1. Li₂KSbSe₄ [I-42m], (100) slab, t_film = 3.5 Å: mBEEF (remark: doubtful: it includes the strain energy of another functional's geometry) surface energy 0.25 J/m²
2. Nb₃TiC₂P₂ [P3m1], (11-20) slab, t_film = 4.9 Å: DFT-r2SCAN surface energy 2.50 J/m²
3. ScZr₂Au₆ intermetallic [C2/m], (010) slab, t_film = 23.0 Å: DFT-PBEsol surface energy 1.11 J/m²
4. La₂Au₄Ag₃ intermetallic [Fmmm], (001) slab, t_film = 7.2 Å: DFT-PBEsol surface energy 0.96 J/m²
5. calcium silver zinc fluoride CaAg₂ZnF₈ [C2/m], (010) slab, t_film = 3.4 Å: DFT-PBEsol surface energy 0.31 J/m²
6. La₂MgSiO₆ [I4/m], (100) slab, t_film = 8.0 Å: optPBE-vdW (remark: doubtful: it includes the strain energy of another functional's geometry) surface energy 1.29 J/m²
7. RuNi₂Al₃ intermetallic [P4/mmm], (101) slab, t_film = 11.2 Å: DFT-PBEsol surface energy 2.63 J/m²
8. cesium gold selenide CsAuSe₃ [C2/c], (001) slab, t_film = 14.1 Å: DFT-PBEsol surface energy 0.13 J/m²
9. Ti₂MoAl intermetallic [P4/mmm], (110) slab, t_film = 13.7 Å: DFT-r2SCAN surface energy 2.27 J/m²
10. Mg₂Ag₃In intermetallic [Cmmm], (010) slab, t_film = 6.9 Å: DFT (LDA) (remark: doubtful: it includes the strain energy of another functional's geometry) surface energy 1.01 J/m²
11. barium osmium hydride Ba₂OsH₆ [Fm-3m], (111) slab, t_film = 18.4 Å: DFT-HSE06 surface energy 0.40 J/m²
12. B19 PtV [Pmma], (001) slab, t_film = 9.5 Å: rev-vdW-DF2 (remark: doubtful: it includes the strain energy of another functional's geometry) surface energy 2.46 J/m²
13. sodium lithium zinc telluride NaLiZnTe₂ [P3m1], (11-20) slab, t_film = 11.0 Å: PET-MAD-S 1.6 (machine-learned potential) surface energy 0.32 J/m²
14. HgPo [P3121], (10-10) surface, 13.3 Å film: DFT-PBEsol surface energy 0.41 J/m²
15. CoCu₂Al₄ intermetallic [C2/m], (100) slab, t_film = 12.5 Å: HISS (remark: doubtful: it includes the strain energy of another functional's geometry) surface energy 1.10 J/m²
16. KCNSe [P21/c], (010) surface, 11.2 Å film: DFT-r2SCAN (remark: doubtful: the cell isn't fully relaxed) surface energy 0.14 J/m²